{"formula": "LiLaAg2P2", "sg": "P-3m1, #164", "xc": "MACE-MPA-0 (machine-learned potential)", "remark": "without LO-TO splitting", "maximum zone-center phonon frequency (no LO-TO splitting) [cm⁻¹]": 292}
{"formula": "Ti3Ir2Ga3", "sg": "P-62m, #189", "case": "with the lattice vectors of Ti3Co2Ga3", "xc": "MACE-MPA-0 (machine-learned potential)", "remark": "without LO-TO splitting", "maximum zone-center phonon frequency (no LO-TO splitting) [cm⁻¹]": 340}
{"formula": "GaB2As2Sb", "sg": "Imm2, #44", "xc": "PET-OMAD-S (machine-learned potential)", "remark": "without LO-TO splitting", "maximum zone-center phonon frequency (no LO-TO splitting) [cm⁻¹]": 637}
{"formula": "Mn2CoAl", "sg": "F-43m", "case": "-1% uniaxial strain along [001]", "xc": "GGA-PBEsol", "remark": "doubtful; without LO-TO splitting", "maximum zone-center phonon frequency (no LO-TO splitting) [cm⁻¹]": 384}
{"formula": "MgRh5", "sg": "R32, #155", "xc": "r²SCAN", "remark": "without LO-TO splitting", "maximum zone-center phonon frequency (no LO-TO splitting) [cm⁻¹]": 326}
{"formula": "NiCuGa2", "sg": "I-4m2, #119", "xc": "r²SCAN", "remark": "without LO-TO splitting", "maximum zone-center phonon frequency (no LO-TO splitting) [cm⁻¹]": 233}
{"formula": "Au4Li", "sg": "I4/mmm", "xc": "PET-OMat-S (machine-learned potential)", "remark": "without LO-TO splitting", "maximum zone-center phonon frequency (no LO-TO splitting) [cm⁻¹]": 375}
{"formula": "MgBi2Te4", "sg": "R-3m, #166", "xc": "r2SCAN+D3(BJ)", "remark": "without LO-TO splitting", "maximum zone-center phonon frequency (no LO-TO splitting) [cm⁻¹]": 216}